Calculated properties

thermal ALD of Ni2Al3 on Al-terminated Ni2Al3(10-11) from Ni(tmeda)Cl2, then Al(CH3)3, then H2, doses: 10 Pa for 2 s then 100 Pa for 10 s then 100 Pa for 10 s, with 5 s purges, tmeda: tetramethylethylenediamine; a mean-field microkinetic model on RPBE//rev-vdW-DF2 (worse than guessing on published processes) (remark: this model missed its lab check; the precursor already loosens a ligand as it lands; the model has no sink for the precursor's carbon, so any that stays limits growth; the precursor may be bound too weakly, as this method favours another spin; no growth of Ni2Al3, with solid C favoured; that may be false, as this functional puts deposition too far uphill; a gap in growth may be false, as a full layer can jam in the model); net Al deposition per ALD cycle at 200 °C: 0.00 atoms/nm²; net Ni deposition per ALD cycle at 200 °C: 0.00 atoms/nm²
thermal ALD of Al3Sc on Al/Sc-terminated Al3Sc(111) from Sc(Me-amd)Cp2, then Al(CH3)2Cl, then H2, doses: 10 Pa for 2 s then 100 Pa for 10 s then 100 Pa for 10 s, with 5 s purges, Me-amd: N,N'-dimethylacetamidinate; a mean-field microkinetic model on r2SCAN+rVV10//rev-vdW-DF2 (worse than guessing on published processes) (remark: this model missed its lab check; the model has no sink for the precursor's carbon, so any that stays limits growth; saturation is unsure, as dense layers rebuild the surface; no growth of Al3Sc, with solid AlN favoured; that may be false, as this functional puts deposition too far uphill; not yet steady); net Al deposition per ALD cycle at 200 °C: 0.17 atoms/nm²
thermal ALD of RuAl on Al/Ru-terminated RuAl(110) from [RuCl2(CO)3]2, then Al(C2H5)3, doses: 10 Pa for 2 s then 100 Pa for 10 s, with 5 s purges; a mean-field microkinetic model on RPBE//rev-vdW-DF2 (worse than guessing on published processes) (remark: this model missed its lab check; growth from the precursor alone may be false; the model has no sink for the precursor's carbon, so any that stays limits growth; unlimited, CVD-like growth from an endless supply of gas, off the film's composition, with solid C favoured; the amount may depend on the film's assumed reach); net Al deposition per ALD cycle at 400 °C: 58 atoms/nm²; net Ru deposition per ALD cycle at 400 °C: 34 atoms/nm²
thermal ALD of CuAl on Al/Cu-terminated η2-CuAl(001) (axes b < c < a) from [Cu(Me-amd)]2, then Al(CH3)3, doses: 10 Pa for 2 s then 100 Pa for 10 s, with 5 s purges, Me-amd: N,N'-dimethylacetamidinate; a mean-field microkinetic model on RPBE//rev-vdW-DF2 (worse than guessing on published processes) (remark: this model missed its lab check; growth from the precursor alone may be false; the precursor already loosens a ligand as it lands; the model has no sink for the precursor's carbon, so any that stays limits growth; saturation is unsure, as dense layers rebuild the surface; unlimited, CVD-like growth from an endless supply of gas, off the film's composition, with solid C favoured); net Al deposition per ALD cycle at 300 °C: 2.0 atoms/nm²; net Cu deposition per ALD cycle at 300 °C: 4.5 atoms/nm²
CpNi(allyl)/AlH(CH$_3$)$_2$ thermal ALD process for NiAl on Al-terminated NiAl(100), doses: 10 Pa for 2 s then 100 Pa for 10 s, with 5 s purges; a mean-field microkinetic model on rev-vdW-DF2 (worse than guessing on published processes) (remark: this model missed its lab check; growth from the precursor alone may be false; the precursor already loosens a ligand as it lands; the model has no sink for the precursor's carbon, so any that stays limits growth; saturation is unsure, as dense layers rebuild the surface; by-products leave only because the model's crowding weakens their binding; the cycles deposit an excess of the co-reactant's metal, off the film's composition, with solid C favoured; the co-reactant alone keeps depositing its own metal); net Al deposition per ALD cycle at 200 °C: 18000 atoms/nm²; net Ni deposition per ALD cycle at 200 °C: 0.55 atoms/nm²
thermal ALD of CuAl2 on Al-terminated θ-CuAl2(001) from Cu(P(CH3)3)(acac), then AlH(CH3)2, doses: 10 Pa for 2 s then 100 Pa for 10 s, with 5 s purges, acac: acetylacetonate; a mean-field microkinetic model on r2SCAN+rVV10//rev-vdW-DF2 (worse than guessing on published processes) (remark: this model missed its lab check; the precursor already loosens a ligand as it lands; the model has no sink for the precursor's carbon, so any that stays limits growth; saturation is unsure, as dense layers rebuild the surface; the cycles deposit an excess of the co-reactant's metal, with solid Al2O3 favoured; the co-reactant alone keeps depositing its own metal); net Al deposition per ALD cycle at 200 °C: 2900 atoms/nm²; net Cu deposition per ALD cycle at 200 °C: 0.017 atoms/nm²; net Al deposition per ALD cycle at 400 °C: 410000 atoms/nm²; net Cu deposition per ALD cycle at 400 °C: 0.00 atoms/nm²
RhAl thermal ALD with alternating RhCl3 and Al(CH3)3 pulses, RhCl3 first, on RhAl(110) with mixed Al–Rh termination, doses: 10 Pa for 2 s then 100 Pa for 10 s, with 5 s purges; a mean-field microkinetic model on RPBE//rev-vdW-DF2 (worse than guessing on published processes) (remark: this model missed its lab check; growth from the precursor alone may be false; saturation is unsure, as dense layers rebuild the surface; unlimited, CVD-like growth from an endless supply of gas, off the film's composition, with solid C favoured; not yet steady); net Al deposition per ALD cycle at 300 °C: 0.018 atoms/nm²
thermal ALD of ZrAl3 on Al-terminated D023-ZrAl3(110) from ZrCpCl3, then Al(C2H5)3, doses: 10 Pa for 2 s then 100 Pa for 10 s, with 5 s purges; a mean-field microkinetic model on optB88-vdW//rev-vdW-DF2 (worse than guessing on published processes) (remark: this model missed its lab check; the model has no sink for the precursor's carbon, so any that stays limits growth; the cycles deposit an excess of the co-reactant's metal, with solid C favoured; the co-reactant alone keeps depositing its own metal); net Al deposition per ALD cycle at 400 °C: 2.5 atoms/nm²; net Zr deposition per ALD cycle at 400 °C: 0.0074 atoms/nm²